orthorhombic ZrAgZn10 [Pmmm]
functional: DFT-r2SCAN
electric field gradient (EFG) Vzz at zirconium nuclei: -3.35 ×10²¹ V/m²
zirconium electric field gradient (EFG) asymmetry parameter: 0.80
magnitude of CQ(Zr): 14.3 MHz
frequency of the uppermost Zr NQR line: 3.90 MHz
electric field gradient (EFG) Vzz at silver nuclei: 3.44 ×10²¹ V/m²
silver electric field gradient (EFG) asymmetry parameter: 0.05

tetragonal NbAs [I4_1md]
functional: DFT-r2SCAN
electric field gradient (EFG) Vzz at niobium nuclei: -1.64 ×10²¹ V/m²
niobium electric field gradient (EFG) asymmetry parameter: 0.94
magnitude of CQ(Nb): 12.7 MHz
frequency of the uppermost Nb NQR line: 1.96 MHz
electric field gradient (EFG) Vzz at arsenic nuclei: 2.67 ×10²¹ V/m²
arsenic electric field gradient (EFG) asymmetry parameter: 0.35

monoclinic LaThNi2 [P2_1/m]
functional: DFT-r2SCAN
electric field gradient (EFG) Vzz at lanthanum nuclei: 4.98 ×10²¹ V/m²
lanthanum electric field gradient (EFG) asymmetry parameter: 0.61
magnitude of CQ(La): 24.8 MHz
frequency of the uppermost La NQR line: 5.11 MHz
electric field gradient (EFG) Vzz at thorium nuclei: 16.3 ×10²¹ V/m²
thorium electric field gradient (EFG) asymmetry parameter: 0.14

monoclinic NiPS3 [C2/m]
functional: r2SCAN+rVV10
electric field gradient (EFG) Vzz at nickel nuclei: 0.43 ×10²¹ V/m²
nickel electric field gradient (EFG) asymmetry parameter: 1
magnitude of CQ(Ni): 1.70 MHz
frequency of the uppermost Ni NQR line: 0.980 MHz
electric field gradient (EFG) Vzz at phosphorus nuclei: -1.33 ×10²¹ V/m²
phosphorus electric field gradient (EFG) asymmetry parameter: 0.12

monoclinic NaNi3O6 [C2/m]
functional: r2SCAN+U
electric field gradient (EFG) Vzz at sodium nuclei: -1.30 ×10²¹ V/m²
sodium electric field gradient (EFG) asymmetry parameter: 0.06
magnitude of CQ(Na): 3.28 MHz
frequency of the uppermost Na NQR line: 1.64 MHz

monoclinic Tl2Mg2US6 [C2/m]
functional: r2SCAN+rVV10
electric field gradient (EFG) Vzz at uranium nuclei: 3.36 ×10²¹ V/m²
uranium electric field gradient (EFG) asymmetry parameter: 0.19

orthorhombic La2Cu3Zn2 [Cmcm]
functional: DFT-r2SCAN
electric field gradient (EFG) Vzz at zinc nuclei: -2.97 ×10²¹ V/m²
zinc electric field gradient (EFG) asymmetry parameter: 0.40
magnitude of CQ(Zn): 8.77 MHz
frequency of the uppermost Zn NQR line: 2.55 MHz

tetragonal KTl2VSe4 [I-42m]
functional: r2SCAN+rVV10
electric field gradient (EFG) Vzz at vanadium nuclei: 2.58 ×10²¹ V/m²
vanadium electric field gradient (EFG) asymmetry parameter: 0.00
magnitude of CQ(V): 3.24 MHz
frequency of the uppermost V NQR line: 0.695 MHz
electric field gradient (EFG) Vzz at selenium nuclei: -5.79 ×10²¹ V/m²
selenium electric field gradient (EFG) asymmetry parameter: 0.97

CaSc2GaO [P4/mmm]
functional: DFT-r2SCAN
electric field gradient (EFG) Vzz at oxygen nuclei: -1.70 ×10²¹ V/m²
oxygen electric field gradient (EFG) asymmetry parameter: 0.00
magnitude of CQ(O): 1.05 MHz
frequency of the uppermost O NQR line: 0.315 MHz

orthorhombic MoO3 [Pna2_1]
functional: DFT-r2SCAN
electric field gradient (EFG) Vzz at molybdenum nuclei: -9.14 ×10²¹ V/m²
molybdenum electric field gradient (EFG) asymmetry parameter: 0.70
magnitude of CQ(Mo): 4.86 MHz
frequency of the uppermost Mo NQR line: 1.35 MHz

monoclinic RbCeSn2Cl8 [C2/m]
functional: r2SCAN+U
electric field gradient (EFG) Vzz at rubidium nuclei: -3.63 ×10²¹ V/m²
rubidium electric field gradient (EFG) asymmetry parameter: 0.38
magnitude of CQ(Rb): 11.7 MHz
frequency of the uppermost Rb NQR line: 5.99 MHz
electric field gradient (EFG) Vzz at tin nuclei: -16.0 ×10²¹ V/m²
tin electric field gradient (EFG) asymmetry parameter: 0.20

rhombohedral MnOF [R-3m]
functional: r2SCAN+U
electric field gradient (EFG) Vzz at manganese nuclei: 1.72 ×10²¹ V/m²
manganese electric field gradient (EFG) asymmetry parameter: 0.00
magnitude of CQ(Mn): 13.7 MHz
frequency of the uppermost Mn NQR line: 4.12 MHz
electric field gradient (EFG) Vzz at oxygen nuclei: 4.36 ×10²¹ V/m²
oxygen electric field gradient (EFG) asymmetry parameter: 0.00